Calculated properties

r2SCAN meta-GGA gives tetragonal ZnGa in I41md a ratio of the second-greatest to the greatest of the three principal plasma energies of 1, a share of sunlight that a flat surface absorbs of 19 %, a transmittance of daylight through a film 10 nm thick of 8 %, a plasmonic quality −ε1/ε2 at 633 nm of 0.77, a reflectance at 633 nm of 78 % and a contrast of the reflectance between polarisations at 633 nm of 15 points. r2SCAN meta-GGA gives rhombohedral ZnAl in R-3m a ratio of the second-greatest to the greatest of the three principal plasma energies of 0.91, a share of sunlight that a flat surface absorbs of 13 %, a transmittance of daylight through a film 10 nm thick of 8 %, a plasmonic quality −ε1/ε2 at 633 nm of 1.23, a reflectance at 633 nm of 84 % and a contrast of the reflectance between polarisations at 633 nm of 4 points. r2SCAN meta-GGA predicts that MgAl5 in Cmcm has a ratio of the second-greatest to the greatest of the three principal plasma energies of 0.97, a share of sunlight that a flat surface absorbs of 8 %, a transmittance of daylight through a film 10 nm thick of 10 %, a plasmonic quality −ε1/ε2 at 633 nm of 3.09, a reflectance at 633 nm of 92 % and a contrast of the reflectance between polarisations at 633 nm of 1 points. r2SCAN meta-GGA predicts that monoclinic TiTa5C6 in C2/m has a ratio of the second-greatest to the greatest of the three principal plasma energies of 0.99, a share of sunlight that a flat surface absorbs of 36 %, a transmittance of daylight through a film 200 nm thick of 0.00 %, a plasmonic quality −ε1/ε2 at 555 nm of 0.25, a reflectance at 555 nm of 43 % and a contrast of the reflectance between polarisations at 555 nm of 1 points. r2SCAN meta-GGA predicts that cubic CuSc6S8 in Fm-3m has a ratio of the second-greatest to the greatest of the three principal plasma energies of 1, a share of sunlight that a flat surface absorbs of 62 %, a transmittance of daylight through a film 200 nm thick of 2 %, a plasmonic quality −ε1/ε2 at 555 nm of 0.00, a reflectance at 555 nm of 15 % and a contrast of the reflectance between polarisations at 555 nm of 0 points. r2SCAN meta-GGA predicts that rhombohedral LiIr2Al4 in R-3m has a ratio of the second-greatest to the greatest of the three principal plasma energies of 1, a share of sunlight that a flat surface absorbs of 31 %, a transmittance of daylight through a film 10 nm thick of 43 %, a plasmonic quality −ε1/ε2 at 800 nm of 1.18, a reflectance at 800 nm of 78 % and a contrast of the reflectance between polarisations at 800 nm of 9 points. r2SCAN meta-GGA predicts that TaNbRe2 in Fm-3m has a ratio of the second-greatest to the greatest of the three principal plasma energies of 1, a share of sunlight that a flat surface absorbs of 40 %, a transmittance of daylight through a film 10 nm thick of 16 %, a plasmonic quality −ε1/ε2 at 633 nm of 0.09, a reflectance at 633 nm of 64 % and a contrast of the reflectance between polarisations at 633 nm of 0 points. r2SCAN meta-GGA predicts that orthorhombic LiIn2Ga4 in Fmmm has a ratio of the second-greatest to the greatest of the three principal plasma energies of 0.90, a share of sunlight that a flat surface absorbs of 25 %, a transmittance of daylight through a film 10 nm thick of 12 %, a plasmonic quality −ε1/ε2 at 300 nm of 1.86, a reflectance at 300 nm of 77 % and a contrast of the reflectance between polarisations at 300 nm of 2 points. r2SCAN meta-GGA predicts that orthorhombic In6Ga in Pbcm has a ratio of the second-greatest to the greatest of the three principal plasma energies of 0.99, a share of sunlight that a flat surface absorbs of 12 %, a transmittance of daylight through a film 10 nm thick of 13 %, a plasmonic quality −ε1/ε2 at 633 nm of 2.17, a reflectance at 633 nm of 88 % and a contrast of the reflectance between polarisations at 633 nm of 4 points. r2SCAN meta-GGA gives hexagonal MgPtSn in P-62m a ratio of the second-greatest to the greatest of the three principal plasma energies of 0.82, a share of sunlight that a flat surface absorbs of 34 %, a transmittance of daylight through a film 10 nm thick of 30 %, a plasmonic quality −ε1/ε2 at 633 nm of 0.59, a reflectance at 633 nm of 67 % and a contrast of the reflectance between polarisations at 633 nm of 7 points. r2SCAN+rVV10 gives tetragonal Te5Se in I4/mmm a ratio of the second-greatest to the greatest of the three principal plasma energies of 1, a share of sunlight that a flat surface absorbs of 3 %, a transmittance of daylight through a film 10 nm thick of 28 %, a plasmonic quality −ε1/ε2 at 633 nm of 10.85, a reflectance at 633 nm of 97 % and a contrast of the reflectance between polarisations at 633 nm of 1 points. r2SCAN meta-GGA predicts that cubic Sc4SbTe3 in Pm-3m has a ratio of the second-greatest to the greatest of the three principal plasma energies of 1, a share of sunlight that a flat surface absorbs of 57 %, a transmittance of daylight through a film 10 nm thick of 55 %, a plasmonic quality −ε1/ε2 at 633 nm of 0.00, a reflectance at 633 nm of 27 % and a contrast of the reflectance between polarisations at 633 nm of 0 points. r2SCAN meta-GGA predicts that tetragonal Y2SnSe2 in P4/nmm has a ratio of the second-greatest to the greatest of the three principal plasma energies of 1, a share of sunlight that a flat surface absorbs of 54 %, a transmittance of daylight through a film 10 nm thick of 51 %, a plasmonic quality −ε1/ε2 at 633 nm of 0.00, a reflectance at 633 nm of 38 % and a contrast of the reflectance between polarisations at 633 nm of 8 points. r2SCAN meta-GGA gives tetragonal NiPt2In6 in I4/mmm a ratio of the second-greatest to the greatest of the three principal plasma energies of 1, a share of sunlight that a flat surface absorbs of 27 %, a transmittance of daylight through a film 10 nm thick of 38 %, a plasmonic quality −ε1/ε2 at 633 nm of 0.79, a reflectance at 633 nm of 63 % and a contrast of the reflectance between polarisations at 633 nm of 1 points. r2SCAN meta-GGA gives LuAu3In2 in P-3m1 a ratio of the second-greatest to the greatest of the three principal plasma energies of 0.93, a share of sunlight that a flat surface absorbs of 24 %, a transmittance of daylight through a film 10 nm thick of 20 %, a plasmonic quality −ε1/ε2 at 633 nm of 0.84, a reflectance at 633 nm of 74 % and a contrast of the reflectance between polarisations at 633 nm of 6 points. r2SCAN meta-GGA gives rhombohedral Ca5Sm2Rh in R-3m a ratio of the second-greatest to the greatest of the three principal plasma energies of 1, a share of sunlight that a flat surface absorbs of 37 %, a transmittance of daylight through a film 10 nm thick of 52 %, a plasmonic quality −ε1/ε2 at 633 nm of 0.83, a reflectance at 633 nm of 60 % and a contrast of the reflectance between polarisations at 633 nm of 0 points.